Calculated properties

[HSE06] Ti2MoCu [P4/mmm, #123]: electronic DOS in a window of about ±0.2 eV centered on the Fermi energy = 0.687 states/eV per atom, average band velocity magnitude at E_F = 4.327 10⁵ m/s
[WC] MnFe2Si [Fm-3m, #225]: electronic DOS in a window of about ±0.2 eV centered on the Fermi energy = 0.999 states/eV per atom, average band velocity magnitude at E_F = 1.345 10⁵ m/s, spin polarisation of the electronic states near the Fermi level = 98.21 %, largest on-site spin moment = 2.337 Bohr magnetons
[vdW-DF-cx] CaAuMnSi2 [I-4m2, #119]: electronic DOS in a window of about ±0.2 eV centered on the Fermi energy = 0.571 states/eV per atom, spin polarisation of the electronic states near the Fermi level = -15.58 %, largest on-site spin moment = 3.257 Bohr magnetons
[rev-vdW-DF2] RhCu2Al3 [P-3m1, #164]: electronic DOS in a window of about ±0.2 eV centered on the Fermi energy = 0.236 states/eV per atom
[optPBE-vdW] ordered RuSi0.5Ge1.5 [P3m1, #156], lattice fixed to that of Sn2SiGe3 (remark: doubtful: a control may not isolate what it is meant to, or may not be quite as described): electronic DOS in a window of about ±0.2 eV centered on the Fermi energy = 0.740 states/eV per atom
[r2SCAN] CaGaN [P42/mmc]: electronic DOS in a window of about ±0.2 eV centered on the Fermi energy = 0.317 states/eV per atom
[HSE12s] PtRh3 [Pmm2]: electronic DOS in a window of about ±0.2 eV centered on the Fermi energy = 1.217 states/eV per atom, average band velocity magnitude at E_F = 4.176 10⁵ m/s
[SOGGA] Cu5Mg [R32, #155]: electronic DOS in a window of about ±0.2 eV centered on the Fermi energy = 0.300 states/eV per atom
[r2SCAN] IrCu7 [P4/mmm, #123]: electronic DOS in a window of about ±0.2 eV centered on the Fermi energy = 0.431 states/eV per atom
[LDA] Hf2TaC3 [P-3m1, #164]: electronic DOS in a window of about ±0.2 eV centered on the Fermi energy = 0.234 states/eV per atom
[r2SCAN] BaAgGa [P4/nmm, #129]: electronic DOS in a window of about ±0.2 eV centered on the Fermi energy = 0.783 states/eV per atom, intraband plasma frequency ω_p (isotropic average) = 3.658 eV, ω_p (basal plane) = 4.319 eV, c-axis Drude plasma frequency = 1.685 eV, ρ × λ (directional average) = 17.39 10⁻¹⁶ Ω m², ρλ perpendicular to the c-axis = 12.46 10⁻¹⁶ Ω m²
[WC] YPt [Pm-3m, #221]: electronic DOS in a window of about ±0.2 eV centered on the Fermi energy = 0.534 states/eV per atom, average band velocity magnitude at E_F = 8.190 10⁵ m/s
[r2SCAN] La4RuIr [Cmmm, #65]: electronic DOS in a window of about ±0.2 eV centered on the Fermi energy = 0.640 states/eV per atom, intraband plasma frequency ω_p (isotropic average) = 2.600 eV, ρ × λ (directional average) = 26.96 10⁻¹⁶ Ω m²
[OFR2] ordered Mg2PtSn0.5Ge0.5 [P-6m2, #187]: electronic DOS in a window of about ±0.2 eV centered on the Fermi energy = 0.200 states/eV per atom
[r2SCAN] VCr3B2 [Fmm2], -0.8% uniaxial strain along [001]: electronic DOS in a window of about ±0.2 eV centered on the Fermi energy = 0.743 states/eV per atom, ΔE vs. the undeformed cell = 0.827 meV atom⁻¹, σ_uniaxial (tensile > 0) = -3.485 GPa
[LDA] Nb2MoCo [P4/mmm, #123], +3.6% [001] uniaxial strain, lateral dimensions fixed: electronic DOS in a window of about ±0.2 eV centered on the Fermi energy = 1.053 states/eV per atom, average band velocity magnitude at E_F = 2.820 10⁵ m/s, largest on-site spin moment = 0.000 Bohr magnetons
[mBEEF] MnCo [Pmma, #51], ε_biax = +1% in the (001) plane: electronic DOS in a window of about ±0.2 eV centered on the Fermi energy = 0.805 states/eV per atom, average band velocity magnitude at E_F = 3.241 10⁵ m/s, ΔE vs. the undeformed cell = 3.428 meV atom⁻¹, average in-plane normal stress (+ tensile, − compressive) = 5.855 GPa
[PBEsol] Ir2InPb [P4/mmm, #123], lattice fixed to that of Ir2InGa: electronic DOS in a window of about ±0.2 eV centered on the Fermi energy = 0.324 states/eV per atom
[optB88-vdW] VNbCN [I41md]: electronic DOS in a window of about ±0.2 eV centered on the Fermi energy = 0.674 states/eV per atom
[PBEsol] Zn3Si [Pmmm, #47]: electronic DOS in a window of about ±0.2 eV centered on the Fermi energy = 0.305 states/eV per atom, average band velocity magnitude at E_F = 12.61 10⁵ m/s, Hill shear modulus = 12.87 GPa, Hill-averaged Young's modulus = 36.86 GPa, intraband plasma frequency ω_p (isotropic average) = 11.20 eV, ρ × λ (directional average) = 6.002 10⁻¹⁶ Ω m²
[PBEsol] MoZr2Se3Te3 [Cm, #8] (remark: not the ground state): electronic DOS in a window of about ±0.2 eV centered on the Fermi energy = 0.589 states/eV per atom, spin polarisation of the electronic states near the Fermi level = 34.29 %, largest on-site spin moment = 1.226 Bohr magnetons
[HSE12] ScPdAg [P63/mmc, #194]: electronic DOS in a window of about ±0.2 eV centered on the Fermi energy = 0.479 states/eV per atom
[HSE06] Ti4PAsBiSb [P2/m, #10]: electronic DOS in a window of about ±0.2 eV centered on the Fermi energy = 0.380 states/eV per atom, Hill shear modulus = 60.52 GPa, Hill-averaged Young's modulus = 153.8 GPa, ν_H = 0.271, aggregate compressional wave velocity V_P = 5.276 km s⁻¹, transverse elastic wave velocity in the polycrystal = 2.957 km s⁻¹
[HSE06] LiTiZnGa [Pmmm, #47]: electronic DOS in a window of about ±0.2 eV centered on the Fermi energy = 0.364 states/eV per atom, average band velocity magnitude at E_F = 5.342 10⁵ m/s, Hill shear modulus = 46.83 GPa, Hill-averaged Young's modulus = 118.4 GPa, ν_H = 0.264, aggregate compressional wave velocity V_P = 5.300 km s⁻¹